DFT results

| formula | symmetry | method | result |
|---|---|---|---|
| La₂Rh₄PtSb₃ (lanthanum rhodium platinum antimonide) | P-4m2 | r2SCAN | Rh–Sb nearest-neighbor distance 2.54 Å; Rh–Pt nearest-neighbor distance 2.78 Å; La–Rh nearest-neighbor distance 3.11 Å |
| intermetallic Pd₅Cu₂Ag | I4/mmm | r2SCAN | Cu–Ag nearest-neighbor distance 2.71 Å; Pd–Cu nearest-neighbor distance 2.71 Å; nearest-neighbour Pd–Pd distance 2.71 Å |
| Cs₂HgGeS₄ | C2 | r²SCAN+rVV10 | Ge–S nearest-neighbor distance 2.18 Å; Hg–S nearest-neighbor distance 2.37 Å; Cs–S nearest-neighbor distance 3.34 Å |
| MnZr6I12 | R-3 | r²SCAN+rVV10 | Mn–Zr nearest-neighbor distance 2.43 Å; Zr–I nearest-neighbor distance 2.90 Å |
| Rb₂PbHBr₅ | Cmc2₁ | r²SCAN+rVV10 | H–Br nearest-neighbor distance 1.45 Å; Pb–Br nearest-neighbor distance 2.95 Å; Rb–Br nearest-neighbor distance 3.31 Å |
| Sr2PtGa3 | P-6m2 | r2SCAN | nearest-neighbour Ga–Ga distance 2.49 Å; Pt–Ga nearest-neighbor distance 2.49 Å; Sr–Ga nearest-neighbor distance 3.37 Å |
| VFe6Si5 | Immm | r2SCAN | Fe–Si nearest-neighbor distance 2.37 Å; V–Fe nearest-neighbor distance 2.40 Å |
| BaAsSe3 | P21/c | r²SCAN+rVV10 | As–Se nearest-neighbor distance 2.30 Å; Ba–Se nearest-neighbor distance 3.34 Å |
| Hf2Zr | I4/mmm | r2SCAN | nearest-neighbour Hf–Hf distance 3.13 Å; nearest-neighbour Zr–Zr distance 3.17 Å |
| Rh₂Al₈Ge (rhodium aluminum germanide) | C2/m | r2SCAN | nearest-neighbour Al–Al distance 2.42 Å; Rh–Al nearest-neighbor distance 2.52 Å; Al–Ge nearest-neighbor distance 2.58 Å |
| intermetallic V₂Ru₅Ir | Amm2 | r2SCAN | V–Ru nearest-neighbor distance 2.62 Å; V–Ir nearest-neighbor distance 2.63 Å |
| CsTmCoS₃ (cesium thulium cobalt sulfide) | Cmcm | r²SCAN+rVV10 | Co–S nearest-neighbor distance 2.27 Å; Tm–S nearest-neighbor distance 2.68 Å; Cs–S nearest-neighbor distance 3.49 Å |